HSE06-D3(BJ)//r²SCAN+rVV10 run on fluorine-functionalized amorphous HfO2 at a coverage of 6.7 F/nm², reaction [C6H6N]H* + Ru(EtCp)2 → [C6H6N]Ru(EtCp)* + EtCpH (Ru(EtCp)2 = bis(ethylcyclopentadienyl)ruthenium) at a full inhibitor layer of aniline (bound by aniline → aniline*; 3.3 per nm²), 1.19 nm² cell (remark: not checked against measurements; a spectator ligand has slipped on or left its metal; one patch of a glass that a learned potential made; the slab has a lower form) finished: ΔE, separated reactants → adsorbed products = 3.24 eV
HSE06-D3(BJ)//r²SCAN+rVV10 run on fluorine-functionalized amorphous SiO2 at a coverage of 4.1 F/nm², reaction MoOCl4 → MoOCl3* + Cl*, 1.45 nm² cell (remark: not checked against measurements; one patch of a glass that a learned potential made; the slab has a lower form) finished: ΔE, separated reactants → adsorbed products = -1.11 eV